optB88-vdW//rev-vdW-DF2 gives CH₃C(CH)CHC(CH₂)CH₃* → CH₃C(CH)CHC(CH)CH₃* + H* on Ru(101̄5) (remark: the same calculation in rev-vdW-DF2 missed its lab check) an activation barrier from the adsorbed reactant of 0.32 eV.